Simulation summary

When La2Cu2AsO2Se (space group P4mm) is calculated with r²SCAN, the density of electronic states at ε$_{F}$ is 0.21 per eV per atom. We ran r²SCAN on Mn$_{3}$Pd$_{12}$Ge (space group P4/mmm, No. 123) and found that its density of electronic states at ε$_{F}$ is 0.77 per eV per atom. When Mn$_{2}$TaTe$_{3}$ (space group P2$_{1}$/m, No. 11) is calculated with r²SCAN+rVV10, the density of electronic states at ε$_{F}$ is 0.27 per eV per atom. When MgRu3Si2 (space group P4/mmm) is calculated with r²SCAN, the density of electronic states at ε$_{F}$ is 0.68 per eV per atom. When Y5AsS4 (space group Immm) is calculated with r²SCAN, the density of electronic states at ε$_{F}$ is 0.41 per eV per atom. We ran r²SCAN+rVV10 on MnIrSe$_{4}$ (space group P2/m, No. 10) and found that its density of electronic states at ε$_{F}$ is 0.39 per eV per atom. We ran r²SCAN on MgHf5Ir6 (space group Immm) and found that its density of electronic states at ε$_{F}$ is 0.49 per eV per atom. We ran r²SCAN on YCuAsO (space group P4/nmm, No. 129) and found that its density of electronic states at ε$_{F}$ is 0.45 per eV per atom. We ran r²SCAN on ScIr2PdB (space group P4/mmm) and found that its density of electronic states at ε$_{F}$ is 0.13 per eV per atom. We ran r²SCAN on TiRh$_{5}$In$_{4}$ (space group P4/mmm, No. 123) and found that its density of electronic states at ε$_{F}$ is 0.47 per eV per atom. We ran r²SCAN on Ti$_{4}$GaAs (space group P4/mcc, No. 124) and found that its density of electronic states at ε$_{F}$ is 0.47 per eV per atom. When NiCr$_{11}$S$_{16}$ (space group P$\bar{1}$, No. 2) is calculated with r²SCAN, the density of electronic states at ε$_{F}$ is 0.21 per eV per atom.